Simulation summary

- InPS (P2_1/m): DFT-PBEsol volume 20.0 A^3/atom
- Zr2MoAu (P4/mmm), neutral antisite molybdenum on the zirconium sublattice (Mo_{Zr}), 32-atom cell, from the pure elements: DFT-PBEsol formation energy E_f 1.14 eV